{"compound": "Hf26N35", "space_group": "C2/m", "method": "DFT (r2SCAN)", "atomic volume [Å³ per atom]": 13}
{"compound": "SrZn₁₃S₁₄ (strontium zinc sulfide)", "space_group": "P3", "method": "r2SCANh", "calculated band gap E_g [eV]": 3.4}
{"compound": "TiO₂ (titania)", "space_group": "C2/m", "system": "(111) facet, on: cation", "method": "r2SCAN+U", "H₂O adsorption energy at a metal or metalloid cation site [eV]": -0.94, "NH₃ adsorption energy at a metal or metalloid cation site [eV]": -1.25, "relative energy of adsorption ΔE_ad(H₂O) − ΔE_ad(NH₃) at a surface metal or metalloid ion [eV]": 0.31}
{"compound": "Ge₃Te₂O₁₂", "space_group": "P2₁/c", "method": "DFT (r2SCAN)", "self-trapped hole (STH) binding energy [eV]": 1.12, "hole polaron level depth (ε_pol − E_VBM) [eV]": 2.58, "O-centered hole polaron level depth [eV]": 2.58}
{"compound": "Hf₂Si₃S", "space_group": "Cmcm", "method": "DFT (r2SCAN)", "heat of formation [eV per atom]": -0.9}
{"compound": "BaIrSb₂ (barium iridium antimonide)", "space_group": "Cmcm", "method": "r2SCAN+rVV10", "magnetization M [μB per atom]": 0.0}
{"compound": "Lu₂HfSnS₆ (lutetium hafnium tin sulfide)", "space_group": "Fdd2", "method": "r2SCAN+rVV10", "atomic volume [Å³ per atom]": 24}
{"compound": "intermetallic Mg₁₃Hg₄Al₁₂", "space_group": "I4̄3m", "system": "(411) facet", "method": "DFT (r2SCAN)", "surface energy σ [J/m²]": 0.7}
{"compound": "intermetallic Ni₂PtGa", "space_group": "P4/mmm", "method": "DFT (r2SCAN)", "site magnetic moment (max.) [μ_B]": 0.52, "μ_0M_s [T]": 0.23}
{"compound": "Li₂FeO₂ (lithium iron oxide)", "space_group": "C2/m", "method": "hybrid DFT (HSE06)", "magnetization M [μB per atom]": 0.0}
{"compound": "ZrRu2Si2", "space_group": "I4/mmm", "system": "(001) surface", "method": "RPBE", "DFT-RPBE adsorption energy E_ads of H [eV]": -0.16}
{"compound": "Al₂CdSiP₄", "space_group": "Pc", "method": "r2SCAN+rVV10", "density ρ [g/cm^3]": 3.19, "formation energy ΔE_cp relative to the most competing phases [meV/atom]": 23, "E_coh [eV per atom]": 3.97}